Crystal & Space group & Theory & High-frequency dielectric constant & Refr. index & n$_{max}$ − n$_{min}$ & Optical reflectivity at photon energies below E$_{g}$ & Electronic contribution to the polarizability [Å³ per formula unit] \\
\hline
aluminum monoselenide (AlSe) & No. 194 & HSE06 & 5.85 & 2.42 & 0.319 & 0.172 & 7.39 \\